Calculated properties

DFT (r2SCAN) predicts that GeO₆SnZn₂ [C2/m, no. 12] (+2% uniaxial strain along [001], other dimensions held) has an elastic strain energy of 3.356 meV per atom and a σ (uniaxial, tension positive) of 5.053 GPa.

DFT (r2SCAN) predicts that cubic cesium antimonide (-2% uniaxial strain along [110]) has an elastic strain energy of 0.701 meV per atom and a σ (uniaxial, tension positive) of -0.210 GPa.

DFT (PBEsol) predicts that AlAsGaSb [R3m, no. 160] (+1% uniaxial strain along [0001]) has an elastic strain energy of 0.829 meV per atom and a σ (uniaxial, tension positive) of 1.077 GPa.

DFT (r2SCAN) predicts that Zn2ZrTiO6 [C2/m] (+2% biaxial strain in the (001) plane) has an elastic strain energy of 7.148 meV per atom and an average in-plane normal stress (+ tensile, − compressive) of 4.551 GPa.

MACE-MPA-0 (machine-learned potential) predicts that FeMnNi₂ [Imm2, no. 44] (+1.5% biaxial strain in the (001) plane) has an elastic strain energy of 4.049 meV per atom and an average in-plane normal stress (+ tensile, − compressive) of 3.527 GPa.

PET-OMAD-S (machine-learned potential) gives germanium disulfide-II (-0.5% biaxial strain in the (110) plane) an elastic strain energy of 0.161 meV per atom and an average in-plane normal stress (+ tensile, − compressive) of -0.226 GPa.

DFT (PBEsol) gives α-cuprous aluminum tetrachloride (+0.5% uniaxial strain along [001]) an elastic strain energy of 0.031 meV per atom and a σ (uniaxial, tension positive) of 0.072 GPa.

MACE-MPA-0+D3(BJ) (machine-learned potential) predicts that AlBiO3 [R-3] (+1.2% biaxial strain in the (0001) plane) has an elastic strain energy of 2.056 meV per atom and an average in-plane normal stress (+ tensile, − compressive) of 1.995 GPa.

GFN1-xTB (tight binding) predicts that wurtzite aluminum phosphide [P6₃mc, no. 186] (+1% uniaxial strain along [11-20]) has an elastic strain energy of 0.668 meV per atom and a σ (uniaxial, tension positive) of 0.972 GPa.

rev-vdW-DF2 gives Ge₂PbSi [Pmm2, no. 25] (+1.5% uniaxial strain along [100]) an elastic strain energy of 1.364 meV per atom and a σ (uniaxial, tension positive) of 1.004 GPa.

PET-OMAD-S (machine-learned potential) gives β-cristobalite SiO2 [I-42d] (+1% biaxial strain in the (001) plane) an elastic strain energy of 0.374 meV per atom and an average in-plane normal stress (+ tensile, − compressive) of 0.385 GPa.

DFT (PBE) predicts that SnSi7Ge8 [Cm] (+2.4% biaxial strain in the (100) plane, other dimensions held) (remark: doubtful) has an elastic strain energy of 13.69 meV per atom.

SevenNet-l3i5+D3(BJ) (machine-learned potential) predicts that O₉Pb₃TiZr₂ [Amm2, no. 38] (-1.5% biaxial strain in the (001) plane, other dimensions held) has an elastic strain energy of 6.699 meV per atom and an average in-plane normal stress (+ tensile, − compressive) of -5.242 GPa.

MACE-MPA-0 (machine-learned potential) predicts that HfO₅W [Pmm2, no. 25] (-1% biaxial strain in the (001) plane) has an elastic strain energy of 3.830 meV per atom and an average in-plane normal stress (+ tensile, − compressive) of -4.213 GPa.

MEAM (force field) gives Al₅Co₂ [P6₃/mmc, no. 194] (+0.8% biaxial strain in the (0001) plane) an elastic strain energy of 0.813 meV per atom and an average in-plane normal stress (+ tensile, − compressive) of 1.204 GPa.

DFT (PBEsol) predicts that GaIn₆SeTe₆ [R3m, no. 160] (+2% biaxial strain in the (0001) plane, other dimensions held) (remark: doubtful) has an elastic strain energy of 7.157 meV per atom.

DFT (PBEsol) predicts that manganese(III) phosphate [Cmcm, no. 63] (-2% biaxial strain in the (001) plane) (remark: doubtful: it includes the strain energy of another functional's geometry) has an elastic strain energy of 5.342 meV per atom.

SevenNet-0 (machine-learned potential) predicts that HfTaMoSi6 [P2] (+3.6% biaxial strain in the (100) plane) has an elastic strain energy of 26.99 meV per atom and an average in-plane normal stress (+ tensile, − compressive) of 7.658 GPa.

GFN1-xTB (tight binding) predicts that In2AlP2As [P3m1] (+1.5% biaxial strain in the (0001) plane) has an elastic strain energy of 3.614 meV per atom and an average in-plane normal stress (+ tensile, − compressive) of 1.601 GPa.

PET-MAD-S 1.6 (machine-learned potential) gives an ultrathin sheet of zirconium disulfide (-0.75% uniaxial strain along a shortest lattice vector) an elastic strain energy of 0.555 meV per atom and an in-plane uniaxial stress (+ tensile, − compressive) of -0.581 N/m.

DFT (r2SCAN) predicts that WMo3N4 [C2/m] (-2.4% biaxial strain in the (100) plane) has an elastic strain energy of 25.85 meV per atom and an average in-plane normal stress (+ tensile, − compressive) of -16.78 GPa.

PBE+D3(BJ) gives GaSeTeTl [P-6m2, no. 187] (-2.25% uniaxial strain along [1-100]) an elastic strain energy of 1.645 meV per atom and a σ (uniaxial, tension positive) of -0.602 GPa.

PBE+D3(BJ) predicts that CdI2-type magnesium bromide [P-3m1, no. 164] (+1% biaxial strain in the (0001) plane, other dimensions held) has an elastic strain energy of 1.064 meV per atom and an average in-plane normal stress (+ tensile, − compressive) of 0.738 GPa.

DFT (PBEsol) gives Cs3ZnCl5 [I4/mcm] (+1.5% uniaxial strain along [110]) an elastic strain energy of 0.294 meV per atom and a σ (uniaxial, tension positive) of 0.252 GPa.

MACE-MPA-0 (machine-learned potential) gives Ga₃InN₃Sb [Pmm2, no. 25] (+0.8% uniaxial strain along [100]) an elastic strain energy of 0.389 meV per atom and a σ (uniaxial, tension positive) of 0.954 GPa.

MACE-MPA-0 (machine-learned potential) gives Ge₆Se₅Te [Cm, no. 8] (+2.4% uniaxial strain along [001]) an elastic strain energy of 1.326 meV per atom and a σ (uniaxial, tension positive) of 0.619 GPa.

DFT (PBEsol) gives Al₅InSb₆ [C222, no. 21] (+3.6% uniaxial strain along [100], other dimensions held) (remark: doubtful) an elastic strain energy of 9.095 meV per atom.

Tersoff (force field) predicts that GeSi₇ [Amm2, no. 38] (-0.5% uniaxial strain along [001]) has an elastic strain energy of 0.150 meV per atom and a σ (uniaxial, tension positive) of -0.473 GPa.

PET-MAD-S 1.6+D3(BJ) (machine-learned potential) gives GeMg₂N₄Si [Pc, no. 7] (+1.6% uniaxial strain along [100]) an elastic strain energy of 2.370 meV per atom and a σ (uniaxial, tension positive) of 4.381 GPa.

MACE-MPA-0 (machine-learned potential) gives SSeSn₄Te₂ [Pm, no. 6] (+0.8% biaxial strain in the (001) plane) (remark: doubtful: it relaxed to a cell whose proportions differ from the given one's by over 8%) an elastic strain energy of 0.332 meV per atom and an average in-plane normal stress (+ tensile, − compressive) of 0.214 GPa.

PET-MAD-S 1.6 (machine-learned potential) gives HfNbO₆Pb₂ [P4/mmm, no. 123] (+1.5% biaxial strain in the (001) plane, other dimensions held) an elastic strain energy of 7.880 meV per atom and an average in-plane normal stress (+ tensile, − compressive) of 5.900 GPa.

DFT (LDA) gives an ultrathin sheet of CdO₄Sn₃ (-2% uniaxial strain in its plane, at right angles to a shortest lattice vector) an elastic strain energy of 3.234 meV per atom and an in-plane uniaxial stress (+ tensile, − compressive) of -1.365 N/m.